crystal  space group  case  method  remark  A_iso(²⁹Si) [MHz]  b(²⁹Si) (A∥ = a + 2b) [MHz]
4H-SiC  P6_3mc  complex of a substitutional Ga impurity at the Si site and an O interstitial defect (Ga_Si–O_i), 4H polytype, charge 0, spin 1/2, on the quasi-cubic site of Si, about Cs symmetry, nucleus: Si with 4 C at 1.86 to 1.89 Å, 4.46 Å from the atom with the most spin, mean of 2 alike  DD-PBE0 on HSE06 geometries  the isotropic part lacks core polarization  -12.5  -1.51